Compound	Case	Functional	Remark	Result
gas-phase protolysis MoH2Cp2 + HCOOH → MoH2(HCOO)Cp + CpH	-	r2SCAN-D4//ωB97X-D3(BJ)	the same calculation in ωB97M-V missed its lab check on activation energies	activation enthalpy at 298 K (from separated reactants, triplet path) 156.7 kJ/mol
gas-phase reaction PtMe2(cod) + H2O → PtMe(OH)(cod) + CH4	cod: 1,5-cyclooctadiene	ωB97M(2)//PBE0-D3(BJ)	not checked against measurements; the barrier from the reactants' complex may be much higher	activation enthalpy at 298 K (one step, from separated reactants) 128.4 kJ/mol